First-principles data

Calculations on Ti3InS6 (R-3) with r2SCAN yield a mean atomic volume of 23.3 Å³/atom.
Calculations on Sr2AlGeAs (P2_1/m) with WC yield a mean atomic volume of 28.8 Å³/atom.
With HSE06, we obtain for Rb2MgZn2Se4 (C2/m) a mean atomic volume of 26.9 Å³/atom.
Calculations on Ti3FeRh2 (P4/mmm) with PET-OMat-S (machine-learned potential) yield a mean atomic volume of 14.3 Å³/atom.